crystal & space group & system & method & remark & result & measured \\
\hline
HfRhCuZn & I-4m2 & - & r2SCAN & - & mean atomic volume 14.8 Å^3/atom & - \\
TlVF8 & Amm2 & uniaxial [001] strain of +2%, laterally clamped & PBEsol & doubtful & hole effective mass m_h* harmonically averaged over directions 0.915 m₀ & - \\
La2Se2HF & P-6m2 & - & BLYP & - & heat of formation -2.38 eV/atom & - \\
YAlTa2O8 & I-4 & - & SevenNet-l3i5 (machine-learned potential) & - & mean atomic volume 11.1 Å^3/atom & - \\
Fe3Co2Pt & P-3m1 & - & revTPSS & doubtful: it includes the strain energy of another functional's geometry & heat of formation -0.05 eV/atom & - \\
CuAgBiO3 & Pc & - & r2SCAN & - & Debye temperature from elastic wave velocities 253.3 K & - \\
MoPt5Cu4 & P4/mmm & -2% biaxial strain in the (001) plane & r2SCAN & - & unit cell dimension a 2.710 Å; unit-cell edge length c 18.63 Å; density 16.09 g/cm³; mean NN distance 2.656 Å; shortest bond length from Mo to its first coordination sphere 2.710 Å; distance from Mo to its farthest first-shell neighbor 2.739 Å & - \\
MnPd11 & Immm & ISPIN = 1 & PBEsol & - & mean atomic volume 14.2 Å^3/atom & - \\
InBO3 & R-3c & on the lattice of FeBO3 & TPSS & - & computed lowest direct bandgap 5.124 eV & - \\
YFeB & P4/nmm & +2% (001) biaxial strain & MS1 & doubtful: it relaxed to a cell whose proportions differ from the given one's by over 8% & net spin moment 0.52 μB per atom & - \\
Y5LiIn4 & P4/mmm & - & r2SCAN & - & near-Fermi-level density of states (DOS, window half-width ≈ 0.2 eV) 0.639 states/eV per atom & - \\
BaSr2CaS4 & Cmmm & - & r2SCAN & - & computed lowest direct bandgap 2.699 eV & - \\
ZrTiN2 & C2 & -4.5% (010) biaxial strain & r2SCAN+SOC & - & computed band-gap energy 0.00 eV & - \\
WMo6 & C2/m & +0.8% (001) biaxial strain & r2SCAN & - & unit cell dimension a 18.28 Å; unit-cell parameter b 4.499 Å; unit-cell edge length c 2.716 Å; density 11.35 g/cm³; mean NN distance 2.716 Å; shortest bond length from W to its first coordination sphere 2.716 Å & - \\
MnNiS2O8 & P-3m1 & - & PBEsol+U & doubtful & hole effective mass m_h* harmonically averaged over directions 2.181 m₀ & - \\
MnFe4Pt3 & Pmm2 & in the MnFe4Ni3 lattice & PBEsol & doubtful & mean NN distance 2.363 Å; ⟨d_NN⟩ (Pt site, 12-fold coordination) 2.493 Å & - \\
LaTiAl2O6 & P4/mmm & in the LaYAl2O6 lattice & PBEsol & - & near-Fermi-level density of states (DOS, window half-width ≈ 0.2 eV) 0.273 states/eV per atom; spin polarization near the Fermi level 99.89 %; highest spin moment of any atom 0.985 μ_B & - \\
C2H6N4Se2 & P21/c & - & LDA & - & computed band-gap energy 1.33 eV & - \\
Sr2In2Bi & Cmmm & - & mBEEF & - & near-Fermi-level density of states (DOS, window half-width ≈ 0.2 eV) 0.431 states/eV per atom & - \\
trigonal barium silicide & - & - & WC & - & heat of formation -0.50 eV/atom & BaSi2 (Pnma): formation enthalpy = -36.6 kcal/mol (298 K) \\
silicon dioxide & P2_1/c & -3% (001) biaxial strain & PBEsol0 & - & computed band-gap energy 8.33 eV & unstrained SiO2 (amorphous, fused silica): band gap = 9.0 eV (298 K) \\
InPbBi & Pnma & - & PBEsol & - & computed band-gap energy 0.00 eV & - \\
NpNi2Si2 & I4/mmm & - & PET-OMat-S (machine-learned potential) & - & heat of formation -0.56 eV/atom & - \\
Nb8Al & I4/mmm & - & PET-OMAD-S (machine-learned potential) & without LO-TO splitting & top zone-centre optical mode 296 1/cm & - \\